Simulation summary

* Ag₃Sb on top of AlGaN₂(101̄0): r2SCAN with HSE06 band edges (remark: this method failed its lab check) Schottky barrier to the conduction band 2.10 eV, Schottky barrier to the valence band 2.09 eV
* CoSn(101̄0) (P6/mmm)/SrTiO₃(110) (Pm3̄m) interface: r2SCAN+rVV10 with HSE06 band edges (remark: this method failed a lab check: a barrier's change between two metals on one substrate) Schottky barrier to the conduction band 0.17 eV, Schottky barrier to the valence band 3.17 eV
* Ta3B4 on Si(111): r2SCAN with HSE06 band edges (remark: this method failed its lab check) Schottky barrier to the conduction band 0.43 eV, Schottky barrier to the valence band 0.69 eV
* SrVO3 on Si(110): r2SCAN with HSE06 band edges (remark: this method failed its lab check) Schottky barrier to the conduction band 0.40 eV, Schottky barrier to the valence band 0.72 eV
* CrPt₃ on top of 6H-SiC(0001): r2SCAN with HSE06 band edges (remark: this method failed its lab check) Schottky barrier to the conduction band 1.72 eV, Schottky barrier to the valence band 1.18 eV
* YGa2 on AlN(000-1): r2SCAN with HSE06 band edges (remark: this method failed its lab check) Schottky barrier to the conduction band 2.34 eV, Schottky barrier to the valence band 3.27 eV
* Rh on top of BeTe(110): r2SCAN with HSE06 band edges (remark: this method failed a lab check: a barrier's change between two contacts on one III–V crystal; this method failed a lab check: a barrier's change between two nitrides or other such compounds on Si or Ge) Schottky barrier to the conduction band 1.99 eV, Schottky barrier to the valence band 0.42 eV
* Si(001)/WSi₂(110) heterointerface with As atoms occupying Si sites, impurity sheet density 1.12×10¹⁴ cm⁻²: r²SCAN (remark: a nearly equal site gives another shift; an idealized interface; this method failed its lab check) barrier height for electrons (ΦB,n) 0.38 eV, p-type Schottky barrier height 0.40 eV
* film of Pb(001) on Si₂N₂O(110) (sinoite type): r2SCAN+rVV10 with HSE06 band edges Schottky barrier to the conduction band 4.06 eV
* TiIr3 on ZnTe(001): r2SCAN with HSE06 band edges (remark: this method failed its lab check) Schottky barrier to the conduction band 1.39 eV, Schottky barrier to the valence band 0.57 eV
* Zr₃AlN(001) (Cmcm)/RbLuS₂(0001) (R3̄m) interface: r2SCAN+rVV10 with HSE06 band edges (remark: this method failed a lab check: a barrier's change between two metals on one substrate) Schottky barrier to the conduction band 2.98 eV, Schottky barrier to the valence band 0.26 eV
* YSi₂(001) (I4₁/amd)/CaHI(001) (P4/nmm) interface: r2SCAN+rVV10 with HSE06 band edges (remark: this method failed a lab check: a barrier's change between two metals on one substrate) Schottky barrier to the conduction band 1.37 eV, Schottky barrier to the valence band 2.54 eV
* MgPd on top of Si(111): r2SCAN with HSE06 band edges (remark: this method failed its lab check) Schottky barrier to the conduction band 0.69 eV, Schottky barrier to the valence band 0.43 eV
* film of Sb(0001) on SnO(001) (litharge type): r2SCAN+rVV10 with HSE06 band edges Schottky barrier to the conduction band -0.10 eV
* Hf₅Ga₃ on top of GaAs(001): r2SCAN with HSE06 band edges (remark: this method failed its lab check) Schottky barrier to the conduction band 0.59 eV, Schottky barrier to the valence band 0.64 eV
* TiAl₃(101) (I4/mmm)/V₂O₅(001) (P2₁/m) interface: r2SCAN+rVV10 with HSE06 band edges (remark: this method failed a lab check: a barrier's change between two metals on one substrate) Schottky barrier to the conduction band 0.27 eV, Schottky barrier to the valence band 2.56 eV